Computed values

RuPt2CoGe2 (space group P-6m2)
functional: DFT (r2SCAN)
lowest ω<sub>opt</sub>(Γ) (< 0 if imaginary): -79.24 cm^-1

tetragonal LaTaN<sub>2</sub>O (space group P4mm)
functional: SevenNet-l3i5+D3(BJ) (machine-learned potential)
lowest ω<sub>opt</sub>(Γ) (< 0 if imaginary): 84.16 cm^-1